Calculated properties

1. ScInW₂O₈ [#164], under 6 GPa: r²SCAN unit-cell edge length a 5.720 Å, unit-cell edge length c 6.785 Å, density 5.662 g cm⁻³, average nearest-neighbour interatomic distance 1.865 Å, d_min(O–first shell) 1.742 Å, d_max from O to its first coordination shell 1.778 Å
2. ZrAuCu [#107]: GGA-PBEsol unit-cell edge length a 3.407 Å, unit-cell edge length c 8.618 Å, density 11.68 g cm⁻³, average nearest-neighbour interatomic distance 2.753 Å
3. NiGaSn [#216]: r²SCAN unit-cell edge length a 5.912 Å, density 7.945 g cm⁻³, average nearest-neighbour interatomic distance 2.560 Å
4. PbN₃Cl [#11], uniaxial [001] strain of +0.8%: r²SCAN unit-cell edge length a 5.413 Å, lattice constant b 4.229 Å, unit-cell edge length c 7.659 Å, density 5.490 g cm⁻³, average nearest-neighbour interatomic distance 1.842 Å, d_min(Cl–first shell) 2.949 Å
5. Mg₂CaI₆ [#12]: r²SCAN+rVV10 unit-cell edge length a 18.45 Å, lattice constant b 4.247 Å, unit-cell edge length c 8.595 Å, density 4.302 g cm⁻³, average nearest-neighbour interatomic distance 2.951 Å, interaxial angle β in the conventional cell 103.0 deg
6. CaMgIn [#129], under 2 GPa: r²SCAN unit-cell edge length a 4.411 Å, unit-cell edge length c 8.185 Å, density 3.737 g cm⁻³, average nearest-neighbour interatomic distance 3.068 Å, d_min(Ca–first shell) 3.232 Å, d_max from Ca to its first coordination shell 3.977 Å
7. IrRhIn₂ [#225]: r²SCAN unit-cell edge length a 6.430 Å, density 13.11 g cm⁻³, average nearest-neighbour interatomic distance 2.784 Å
8. Cs₅AgCl₄ [#139], uniaxial [001] strain of +1.6%: HSE unit-cell edge length a 5.060 Å, unit-cell edge length c 36.46 Å, density 3.252 g cm⁻³, average nearest-neighbour interatomic distance 3.540 Å, d_min(Ag–first shell) 3.578 Å, d_max from Ag to its first coordination shell 3.851 Å